{"compound": "Pd₈Pt₂Al", "space_group": "C2/m", "method": "DFT-r2SCAN", "average QTAIM atomic volume of Pd [Å3]": 15.4, "average QTAIM atomic volume of Pt [Å3]": 16.6, "average QTAIM atomic volume of Al [Å3]": 6.6}